{"compound": "ordered CoNiAl0.5In1.5", "space_group": "No. 107", "method": "RPBE", "remark": "doubtful: it includes the strain energy of another functional's geometry", "mixing enthalpy with respect to P4/mmm CoNiIn2 and P4/mmm CoNiAl2 [meV/atom]": 46.61}
{"compound": "ordered CoNiAl1.5In0.5", "space_group": "No. 107", "method": "r²SCAN", "remark": "doubtful: it includes the strain energy of another functional's geometry", "mixing enthalpy with respect to P4/mmm CoNiIn2 and P4/mmm CoNiAl2 [meV/atom]": 62.74}